Simulation summary

A (112) slab of Ni9Re7 (I4/mmm, tetragonal) was studied in DFT-r2SCAN, where its γ_surf equals 2.85 J/m^2. Within r2SCAN+rVV10, for the best-conducting or the mean polarisation, LaSrTe2 (P-3m1, trigonal) is found to have an energy of the first plasmon for the polarisation of highest conductivity or averaged over polarisations of 1.36 eV. Within DFT-r2SCAN, the (211) surface of Ba3Ta2O8 (I41/a) is found to have a γ_surf of 0.63 J/m^2. Within DFT-HSE06, hexagonal GaO3Y (P63cm, hexagonal) is found to have a calculated minimum direct band gap of 4.73 eV. CoNi2Ta (Pmmn, orthorhombic) was studied in DFT-r2SCAN, where its total magnetic moment per atom equals 0.00 μB per atom. delafossite CuGaO2 (temperature: 300, grain: 20, mass of: Ga, mass: 52.0) was studied in Boltzmann equation in r2SCAN+U, with Ga's mass set to 52, where its κl,avg (300 K, BTE, r2SCAN+U, mass of one element modified) equals 31.67 W/m·K, its lattice thermal conductivity along the most conductive direction at room temperature from the Boltzmann transport equation (r2SCAN+U, atomic mass of one element changed) equals 45.73 W/m·K, its lowest directional κL at room temperature (r2SCAN+U, phonon BTE, one element's mass altered) equals 24.64 W/m·K, its lattice thermal conductivity anisotropy ratio κ_max/κ_min at room temperature (BTE, r2SCAN+U, one element's mass changed) equals 1.86, its average κL without isotope scattering at room temperature (r2SCAN+U BTE, one element's mass changed) equals 32.23 W/m·K and its mean fractional linewidth ⟨Γ/ω⟩ at room temperature from the phonon BTE (r2SCAN+U, one element assigned a different mass) equals 1.95 %. Within DFT-r2SCAN, Fe2LaP2 (I4/mmm, tetragonal) is found to have a total magnetic moment per atom of 0.00 μB per atom. A (107) slab of Ba3O7Sr4 (Immm, orthorhombic) was studied in DFT-r2SCAN, where its valence band maximum below the vacuum level equals 3.28 eV. A (111) slab of CuO3Ta (C2/m, monoclinic) was studied in r2SCAN+U (remark: perhaps lowered by a distortion), where its γ_surf equals 0.76 J/m^2. Ba2Cd6Sn3 (P-62m, hexagonal) was studied in DFT-r2SCAN, where its calculated band gap Eg equals 0.00 eV. Within DFT-r2SCAN, CaCN2 (R-3m) is found to have a shear modulus of elasticity of 19 GPa and an E of 53 GPa. Within r2SCAN+rVV10, BiOSr3 (Pm-3m, cubic) is found to have a calculated band gap Eg of 0.00 eV.